First-principles data

When Mo(110) with 21.5 × 10¹⁴ F atoms/cm² adsorbed onto its 0.5 ML (2×1) phase of threefold-hollow O (simulation cell with a 1.12 nm² cross-section parallel to the surface) is calculated with r2SCAN+rVV10 (remark: a rebuilt layer, which a real surface needn't reach; from a provisional projection), the average ICOHP per intact Mo–Mo back bond before the surface is modified, for a lifted surface Mo that goes on to bind 6 added F is -1.73 eV and the ⟨ICOHP⟩ of intact backbonds to Mo after modification (lifted surface Mo bound to 6 added F) is -1.85 eV.